When the band of the O-H stretch of OH bonded to Si (one mode per cell) at the reacting site before the step O-SiMe3* + AlMe3 → O-AlMe2* + SiMe4 (earlier: SiMe3(NMe2) binds at O-H and loses NMe2 as HNMe2) on α-cristobalite SiO2(101) with 4.9 single silanols per nm² (1.6 nm² cell) is calculated with DFT (PBEsol) (remark: such values missed their lab check in r2SCAN+rVV10), the harmonic normal-mode frequency is 3651 cm⁻¹.